DFT results

| crystal | symmetry | theory | formation energy [eV per atom] |
|---|---|---|---|
| Ti2RhPtZn2 | P-6m2 | DFT (PBEsol) | -0.60 |
| GaPdTiLi | F-43m | DFT (PBEsol) | -0.60 |